Calculated properties

CH₄ at Al-terminated ZrAl₃(110) (D0₂₃ phase)
functional: RPBE//rev-vdW-DF2
remark: the same calculation in rev-vdW-DF2 missed its lab check
ΔE_ads (negative for stable adsorption): 0.04 eV

zinc-blende GaP [F-43m], Au on Ga's site, charge -1, spin 1/2, about Cs symmetry, nucleus: Ga with 4 P at 2.35 to 2.38 Å, 5.87 Å from the atom with the most spin, mean of 2 alike
functional: DD-PBE0 on HSE06 geometries
remark: the isotropic part lacks core polarization
⁶⁹Ga isotropic hyperfine coupling: 34.6 MHz
Ga-69 dipolar hyperfine constant A_dip (A∥ = A_iso + 2A_dip): 5.42 MHz

rhodium aluminide [Pm3̄m, #221], Sᵢ migration, at the highest-energy saddle point for 3D diffusion, S coordinated by 4 Al and 2 Rh
functional: r2SCAN meta-GGA
remark: rough, from a coarse k-mesh
Ω_rel: 26.0 Å³

water-induced Ga–As bond scission in aqueous Ga(OH)₂(H₂O)-AsH₂ (a molecular model of GaAs), hydrolytic cleavage in neat water with 3 additional explicit waters
functional: LC-ωPBE-D3(BJ)/SMD//B3LYP-D4
remark: this method missed its lab check; in ωB97M-V/SMD it lies below a neighboring minimum, so is no barrier from that side; includes the metal's uptake of water; the metal may hold too few waters
G_rel(TS2) at 25 °C (Ga–As bond rupture, isolated reactants = 0): 20.1 kJ/mol

Cu₂Al₃ [P3̄m1, #164], unsupported nanowire of diameter 0.61 nm with its axis along [0001], made, 10 atoms per unit cell, composition Al₆Cu₄
functional: r2SCAN meta-GGA
remark: partly reconstructed from the ideal cut
calculated energy gap: 0.27 eV

monoclinic zirconia, N–N defect pair (N_O–N_O), charge +1, spin 1/2, on the O site with 3 Zr at a mean 2.09 Å and the O site with 3 Zr at a mean 2.09 Å, about C1 symmetry, nucleus: Zr with 6 O at 2.09 to 2.27 Å and 1 N at 2.22 Å, 3.03 Å from the atom with the most spin
functional: PBEsol on HSE06 geometries
quadrupolar coupling constant of ⁹¹Zr: -29.3 MHz
Voronoi spin population of the atom: 0.041 electrons

InP [F-43m], ordered alloy with C on 1 of 8 In sites, neutral In7CP8 cell of symmetry R3m, in tension along [111], other stresses relaxed
functional: r2SCAN meta-GGA
remark: the cell distorts with no load, and only one orientation of that was followed
stored elastic energy at 1% elongation: 0.6 meV per atom
stored elastic energy at 2.5% elongation: 3.9 meV per atom
stored elastic energy at 5% elongation: 15.9 meV per atom
stored elastic energy at 7.5% elongation: 35.3 meV per atom
stored elastic energy at 10% elongation: 61.1 meV per atom
stored elastic energy at 12.5% elongation: 92.2 meV per atom

bilayer of GaSe-type GaInS2 (S-In-Ga-S from the bottom) on SnSe2 in AbC BaaB stacking, stacking order: bottom → top, anions: uppercase, in-plane lattices: strained to match
functional: r2SCAN+rVV10
remark: not checked against measurements
VBM energy at 0.24 of the Γ→M path referenced to the vacuum level above: -5.882 eV
layer-resolved VBM weight (layer 1, numbered bottom to top): 100 %
layer-resolved VBM weight (layer 2, numbered bottom to top): 0.00 %
energy of the conduction band bottom at M with the top-side vacuum level set to zero: -4.884 eV
share of the CBM partial charge density in layer 1 from the bottom: 98 %
share of the CBM partial charge density in layer 2 from the bottom: 2 %

Cu [Fm-3m], cleavage through a sheet of Ge on Cu sites in the (100) plane, 3.92 Ge per nm² or 1 per 4 primitive cells of the plane, neutral cell, cut between atomic planes 1.79 Å apart, with Ge in the crystal before cleaving
functional: r2SCAN meta-GGA
remark: estimated from the stress that remains
expansion perpendicular to the sheet: 0.11 Å

P42/nmc ZrO₂ containing 3.12% uncompensated V_O per O site, epitaxially matched to polar-phase (111) at 0% in-plane biaxial strain, oriented to minimize its own energy, Zr₃₂O₆₂ cell
functional: DFT-LDA
remark: the same calculation in r2SCAN+rVV10 missed its lab check
relative energy (polar Pca2_1 film = 0): 6.0 meV per formula unit

Si (Fd-3m) with V on 1.56% of the Si sites (7.7×10²⁰ cm⁻³), periodic array of neutral dopants, at the undoped r2SCAN lattice, no spin-orbit coupling
functional: r2SCAN meta-GGA
remark: not checked against measurements; its carriers are neither clearly free nor bound; the valence band edge is ill-defined
band centre of the majority-spin V d states in the conduction band above the VBM: 1.34 eV
low-energy edge of the majority-spin vanadium d level in the conduction band, referenced to the valence band top: 1.04 eV
maximum energy of the majority-spin V d-like conduction-band resonance above E_VBM: 1.73 eV
occupancy of the majority-spin V d-like state in the CB: 0.0 %
V site-projected fraction of the majority-channel V d-like CB states: 45 %

[Bi(C₃H₄N₂)₂(H₂O)₆]³⁺ in aqueous solution, dodecahedral, singlet, ligand bound by 2 ring N, protonated at ring N ×2; ligand, in any protonation state: pyrazole
functional: B3LYP-D4/C-PCM with 12 explicit outer waters
dav(Bi–N_ring): 2.500 Å
mean Bi–O(water) bond distance: 2.570 Å
number of H-bonds donated to outer-shell waters: 12
no. of H-bonds accepted from outer H₂O: 3

alpha-alumina, Ca–H defect pair (Ca_Al–Hᵢ), charge 0, atom: Ca with 6 O at 2.07 to 2.37 Å, part of the defect
functional: r2SCAN meta-GGA
net Bader charge on Ca in the ground state: 1.50 e

amorphous mixed oxide of indium, gallium and zinc in the atomic proportions 1:4:1, In atom (neighbours O at 2.12, 2.13, 2.18, 2.19, 2.25 and 2.43 Å; nearest metal Ga at 3.33 Å; 4.85 Å from the defect) at an O vacancy holding one H (charge 0; as H on metal; the missing O was bonded to 3 Ga and 1 Zn; nearest metals Ga at 1.7 Å, Ga at 1.9 Å, Ga at 2.5 Å, Zn at 2.7 Å and Ga at 3.6 Å)
functional: LAK on r2SCAN geometries
remark: a learned potential made the glass; it may ionize in a larger cell; this form is never the stable one in HSE06
spin-up minus spin-down s-electron count in the atomic PAW sphere: 0.008 electrons
np↑ − np↓ within the atomic PAW sphere: 0.003 electrons
d-orbital spin population in the atom's PAW sphere: 0.001 electrons

RuAl(110) (clean surface), N atom (bonded to 2 C and Hf) of intact adsorbed HfCp(NMe2)3, at a coverage of 1.00/nm²
functional: PBEsol ΔSCF on r2SCAN+rVV10 geometries
remark: not checked against measurements; partly dissociated, with a bond stretched by over 18%; at best metastable, as a reacted form is lower; the hole is probably overscreened in this small cell; a charge-transfer final state, so the main line may lie higher
core-level N 1s binding-energy shift (relative to N bonded to 2 C and Hf in gaseous HfCp(NMe2)3, a mean over 3 such atoms, after adding the adsorbate-free surface's work function): -0.23 eV

gas-phase dissociative electron attachment e⁻ + Si(OMe)3(dmae) → Si(OMe)3⁻ + dmae, dmae: 2-dimethylaminoethoxo
functional: r2SCAN-D4//ωB97X-D3(BJ)
remark: not checked against measurements
0 K thermochemical threshold energy: 3.56 eV

gaseous IrF3(OH), name: trifluoro(hydroxo)iridium
functional: G0W0@ωB97X-D3(BJ)//ωB97X-D3(BJ)
remark: not checked against measurements
EB of occupied level 1 (numbered from the HOMO, degenerate levels grouped): 11.6 eV
EB of occupied level 2 (numbered from the HOMO, degenerate levels grouped): 11.8 eV
EB of occupied level 3 (numbered from the HOMO, degenerate levels grouped): 12.2 eV
EB of occupied level 4 (numbered from the HOMO, degenerate levels grouped): 12.6 eV
EB of occupied level 5 (numbered from the HOMO, degenerate levels grouped): 12.7 eV
EB of occupied level 6 (numbered from the HOMO, degenerate levels grouped): 13.2 eV

pristine Ir(111) slab, loss peak (mostly the symmetric C-H stretch of CH3 bonded to Al) in the infrared difference spectrum (after less before, reacting groups only, field normal to the surface, 20 cm-1 line width) of the step Cl* + AlMe2* → AlMe2Cl (earlier: AlMe2Cl monomer dissociates at its bond to Cl), 1.0 nm² per periodic cell
functional: r2SCAN+rVV10
remark: not checked against measurements; the product may have lower forms
integrated IR intensity of a single line as high as the loss peak, per cell: 3.6 km/mol

Cr atom adsorbed on the surface of a freestanding 1T-HfS₂ monolayer
functional: HSE06 hybrid DFT
remark: may be a broken-symmetry spin state; such sites, shapes and spins missed their lab check
total spin moment, charge state -1: 3 Bohr magnetons
total spin moment, charge state -2: 2 Bohr magnetons

water-induced Si–Si bond scission in the Si(OH)₃-SiH(SiH₃)₂ cluster model of silicon in aqueous solution, +3 explicit H2O, pure H2O, associative
functional: ωB97M-V/SMD//B3LYP-D4
remark: this method missed its lab check
relative Gibbs energy of the pre-reactive complex (25 °C, separated reactants as zero): 9.6 kJ/mol
ΔG(INT1, adduct) at 25 °C relative to separated reactants: 51.3 kJ/mol
Gibbs energy ΔG of the second TS (silicon–silicon bond cleavage and hydrogen transfer) relative to the separate reactants at 25 °C: 85.6 kJ/mol
free energy of intermediate 2, with the bond cleaved and a new group on the centre, relative to the isolated reactants at 25 °C: 48.3 kJ/mol
relative Gibbs energy of the post-reaction complex (25 °C, separated reactants as zero): -85.9 kJ/mol

bare monoclinic HfO2(001), surface Hf atom (bonded to 5 O, and to Cl of the adsorbate; 0.8 Å below the adsorbate-free surface's top heavy atom; one of 2 alike) beside reacted SiCl4 (split into Cl3Si (on Hf and O) and Cl (on Hf)), coverage 0.95 per nm²
functional: PBEsol ΔSCF on r2SCAN+rVV10 geometries
remark: its lab check passed, but had no case like this; the surface is metastable, as it has a lower form; includes a rearrangement of the slab; other products may be lower; less sure for a transition metal in a compound
XPS chemical shift of Hf 4f7/2 from the substrate component: -0.15 eV

thermal ALD of CuAl on Al/Cu-terminated η2-CuAl(001) (axes b < c < a) from Cu(hfac)(cod), then AlI3, then H2, doses: 10 Pa for 2 s then 100 Pa for 10 s then 100 Pa for 10 s, with 5 s purges, cod: 1,5-cyclooctadiene, hfac: hexafluoroacetylacetonate
functional: a mean-field microkinetic model on RPBE//rev-vdW-DF2 (worse than guessing on published processes)
remark: this model missed its lab check; the precursor already loosens a ligand as it lands; the model has no sink for the precursor's carbon, so any that stays limits growth; saturation is unsure, as dense layers rebuild the surface; no growth of CuAl, with solid C favoured; that may be false, as this functional puts deposition too far uphill
net number of Al atoms deposited per unit area per cycle at 300 °C: -0.039 atoms/nm²
net number of Cu atoms deposited per unit area per cycle at 300 °C: -0.033 atoms/nm²

wurtzite indium nitride, Ti replacing In (Ti_In), defects of charge +1 at 1×10²⁰ cm⁻³, no scattering by free electrons or holes, mean over crystal directions
functional: PBEsol (partly with r2SCAN force constants) + T-matrix and Boltzmann transport
remark: the same calculation in r2SCAN missed its lab check on dopants that give free carriers; the defect's scattering is probably a little low; from a small supercell, whose images affect the defect strongly; the host's gap nearly or wholly closes in this functional
suppression of the phonon thermal conductivity at 300 K: 42 %
added lattice thermal resistivity Δ(1/κL) at 300 K: 6.5 m K/kW

CaF2 [Fm-3m], Y on Ca's site next to a vacancy of Ca, charge -1, atom: F with 1 Y at 2.18 Å and 2 Ca at 2.32 Å, 2.2 Å from the defect
functional: r2SCAN ΔSCF
remark: such values missed their lab check, which had only other elements
F 1s core-level shift relative to the perfect crystal: -0.43 eV
F 1s BE shift due to initial-state effects, relative to the perfect lattice: -0.40 eV
final-state term of the F 1s CLS (referenced to the defect-free bulk): -0.03 eV

hexagonal gallium nitride, B–Ca defect pair (B_Ga–Ca_Ga), charge state -1, Cs symmetry
functional: r2SCAN meta-GGA
remark: the structure may be metastable in r2SCAN
shortest B–N bond length at the defect: 1.456 Å
total magnetic moment (spin contribution): 0 Bohr magnetons

gaseous W(CO)(NO), name: carbonyl(nitrosyl)tungsten
functional: ωB97M-V//ωB97X-D3(BJ)
remark: spin-contaminated
W 6s character of the excess-electron orbital in the relaxed anion: 63 %
W 5d character of the excess-electron orbital in the relaxed anion: 11 %
fraction of the relaxed anion's excess-electron orbital outside the occupied free-atom shells: 19 %
RMS radius of the excess-electron orbital in the relaxed anion: 2.0 Å

bare tetragonal SrTiO3(001), SrO-ended, ordered monolayer of C6H6O (R-OH → RO* + H*, R = phenyl, H* on a surface anion), grafting density 4.95 molecules/nm², 3 per simulation cell
functional: r2SCAN+rVV10 on rev-vdW-DF2 geometries
remark: this kind of calculation missed its lab check; such changes were mostly too negative
work function shift relative to the uncoated surface, from the vacuum potential step in the absence of band bending: 3.00 eV

reaction Co(acac)2(g) + (CH3)3CNH2(g) → Co(s) + 2 OCHCHCO(g) + CHCNH2(g) + 3 C2H6(g), acac: acetylacetonate
functional: r2SCAN+rVV10//rev-vdW-DF2
remark: this method missed its lab check, putting depositions too far uphill
reaction energy (electronic): 6.14 eV
Gibbs free energy of reaction at 200 °C and 1 bar partial pressure of each gas: 2.44 eV
Gibbs free energy of reaction at 300 °C and 1 bar partial pressure of each gas: 1.75 eV
Gibbs free energy of reaction at 400 °C and 1 bar partial pressure of each gas: 1.07 eV

gas-phase ligand exchange Pt(CH3)2(cod) + SiH3N(CH3)2 → Pt(N(CH3)2)(CH3)(cod) + SiH3CH3, cod: 1,5-cyclooctadiene
functional: transition-state theory with Eckart tunneling on ωB97M-V//ωB97X-D3(BJ)
remark: not checked against measurements
log₁₀ reaction probability per collision (100 °C, high-pressure limit): -29.6
log₁₀ reaction probability per collision (200 °C, high-pressure limit): -25.1
log₁₀ reaction probability per collision (300 °C, high-pressure limit): -22.2
log₁₀ reaction probability per collision (400 °C, high-pressure limit): -20.1

PtAl [P2₁3, #198], freestanding 3.1 nm thick membrane with (110) surface orientation, made, atomic layers: 54, termination: Al on Al/Pt (both surfaces), as-cut outer layer spacing: 0.65 Å, temperature: 300 K, current direction: [001]
functional: PBEsol on rescaled r2SCAN geometries
remark: not checked against measurements
width-normalized ballistic conductance at ΔEF = -0.2 eV: 11.5 G₀/nm
width-normalized ballistic conductance at ΔEF = -0.1 eV: 9.69 G₀/nm
width-normalized ballistic conductance at ΔEF = +0.1 eV: 9.47 G₀/nm
width-normalized ballistic conductance at ΔEF = +0.2 eV: 8.78 G₀/nm

rutile tin dioxide, Hg replacing Sn (Hg_Sn), charge 0, spin 1, about D2h symmetry, nucleus: O with 3 Sn at 2.06 to 2.07 Å, 4.68 Å from the atom with the most spin, mean of 2 alike
functional: HSE06 hybrid DFT
isotropic part of the ¹⁷O hyperfine tensor: -4.67 MHz
¹⁷O anisotropic HFCC A_aniso (A∥ = A_iso + 2A_aniso): -2.37 MHz
quadrupolar coupling constant χ of oxygen-17: 6.74 MHz
ηQ: 0.18
Voronoi spin population of the atom: 0.026 electrons
site-projected net spin of s character (PAW sphere): 0.001 electrons

rupture of the silicon–carbon bond of the low-k organosilicate model compound Si(OH)₃-CH₃ by HF in an aqueous medium, 4 further explicit waters, etchant at 1 mol/L, a second alternative to the lowest path found, dissociative path
functional: ωB97M-V/C-PCM//B3LYP-D4
remark: this method missed its lab check; rough, as a constrained structure stands in for a saddle
Gibbs free energy of activation ΔG‡ at 25 °C for the greatest climb from the reactants or any previously reached minimum: 187.9 kJ/mol